compound; space group; method; result
BaSeS; Cc, no. 9; DFT (PBEsol); "mean nearest-neighbour (NN) separation for sulfur 2.283 Å; mean nearest-neighbour (NN) separation for selenium 2.283 Å"
Rb₂SrZn₂Se₃S; Cm, no. 8; r2SCAN meta-GGA; "mean nearest-neighbour (NN) separation for sulfur 2.412 Å; mean nearest-neighbour (NN) separation for selenium 2.444 Å"
YInSeS₂; Cm, no. 8; HSE06+D3; mean nearest-neighbour (NN) separation for sulfur 2.466 Å
BeAg₂SnTe₂S₂; C2, no. 5; HSE06 hybrid DFT; "mean nearest-neighbour (NN) separation for sulfur 2.094 Å; mean nearest-neighbour (NN) separation for tellurium 2.466 Å"
cesium calcium zinc sulfide (Cs₂CaZn₂S₄); C2/m, no. 12; HSE06 hybrid DFT; mean nearest-neighbour (NN) separation for sulfur 2.360 Å
La₄SeS₃O₄; Cm, no. 8; DFT (PBEsol); "mean nearest-neighbour (NN) separation for sulfur 2.159 Å; mean nearest-neighbour (NN) separation for selenium 2.248 Å"
RuAg₂SOF₄; Cm, no. 8; rev-vdW-DF2; mean nearest-neighbour (NN) separation for sulfur 2.191 Å
SrCaSeS3; Aem2; r2SCAN meta-GGA; mean nearest-neighbour (NN) separation for sulfur 2.156 Å